Calculated properties

Crystal  Symmetry  Functional  Remark  Ratio of the lattice thermal conductivity in r2SCAN+U at 300 K in the best direction to that in the worst  Lattice thermal conductivity in r2SCAN+U at 300 K in the worst direction [W/(m K)]  Mean lattice thermal conductivity at 300 K by the Boltzmann equation in r2SCAN+U [W/(m K)]  measured
Mn3Ni2O8  C2/m  Boltzmann equation in r2SCAN+U  without scattering by spins  1.98  17.15  27.80  -
Mn3Cd2O8  C2/m  Boltzmann equation in r2SCAN+U  without scattering by spins  1.51  8.29  10.38  -
MoSi2O6  C2/c  Boltzmann equation in r2SCAN+U  without scattering by spins  1.87  3.43  4.73  -
V2SrO5  Pmmn  Boltzmann equation in r2SCAN+U  without scattering by spins  2.19  4.57  7.23  -
Co2P3O10  P-1  Boltzmann equation in r2SCAN+U  without scattering by spins  1.69  0.95  1.25  -
NiKAsO4  R-3  Boltzmann equation in r2SCAN+U  without scattering by spins  2.22  2.77  5.04  -
Cu3O5B  P21/c  Boltzmann equation in r2SCAN+U  without scattering by spins  1.6  3.71  4.90  -
Mo2Y5O12  C2  Boltzmann equation in r2SCAN+U  without scattering by spins  1.29  1.74  1.96  -
MnSO4  Cmcm  Boltzmann equation in r2SCAN+U  without scattering by spins  1.59  3.13  3.91  -
Gd2W4O15  P21/c  Boltzmann equation in r2SCAN+U  without scattering by spins  1.53  0.78  1.01  -
FeNd3O6  Cmc21  Boltzmann equation in r2SCAN+U  without scattering by spins  1.53  3.60  4.39  -
MoNa3O4  Pmn21  Boltzmann equation in r2SCAN+U  without scattering by spins  1.45  2.64  3.37  -
Mn2OF3  Imma  Boltzmann equation in r2SCAN+U  without scattering by spins  1.61  4.54  5.72  -
CoCu2SiO5  C2/m  Boltzmann equation in r2SCAN+U  without scattering by spins  2.86  2.54  4.67  -
Co2CaF6  P-31m  Boltzmann equation in r2SCAN+U  without scattering by spins  1.39  4.79  6.02  -
Mn3O4  I41/amd  Boltzmann equation in r2SCAN+U  without scattering by spins  1.86  8.44  13.27  thermal conductivity = 7.23 W/(m K) (ceramic, 310.9 K, bulk density 4.21 g/cm3)
Gd2MoO6  C2/c  Boltzmann equation in r2SCAN+U  without scattering by spins  1.41  2.33  2.70  -
RaCuAsO4F  P212121  Boltzmann equation in r2SCAN+U  without scattering by spins  1.41  1.16  1.47  -
PdNiF6  R-3  Boltzmann equation in r2SCAN+U  without scattering by spins  1.42  11.11  12.68  -
In2V2O7  C2/m  Boltzmann equation in r2SCAN+U  without scattering by spins  1.08  4.35  4.49  -
beta-nickel oxalate  -  Boltzmann equation in r2SCAN+U  without scattering by spins  2.59  5.07  8.06  -
WMn3O6  R-3  Boltzmann equation in r2SCAN+U  without scattering by spins  1.15  1.86  2.05  -
CrVO4-type vanadium(III) phosphate  -  Boltzmann equation in r2SCAN+U  without scattering by spins  1.41  18.22  21.20  -
Cr3(PO4)2  P21/c  Boltzmann equation in r2SCAN+U  without scattering by spins  1.38  5.35  6.03  -
NbMnMg30O32  P4/mmm  Boltzmann equation in r2SCAN+U  without scattering by spins  1.04  19.77  20.31  -
ilmenite-type MnMgO3  -  Boltzmann equation in r2SCAN+U  without scattering by spins  1.33  18.34  22.42  -
CuNa4O3  Cc  Boltzmann equation in r2SCAN+U  without scattering by spins  1.22  1.03  1.14  -
wolframite-type nickel molybdate  P2/c  Boltzmann equation in r2SCAN+U  without scattering by spins  1.91  6.18  8.48  -
V2TiLi2O6  C2/m  Boltzmann equation in r2SCAN+U  without scattering by spins  4.71  2.06  6.79  -
Cr5P4O16  P-1  Boltzmann equation in r2SCAN+U  without scattering by spins  1.4  2.94  3.60  -
FeGd3O6  Cmc21  Boltzmann equation in r2SCAN+U  without scattering by spins  1.61  3.74  4.71  -
erbium manganite (ErMnO3)  Pnma  Boltzmann equation in r2SCAN+U  without scattering by spins  1.22  4.54  5.06  -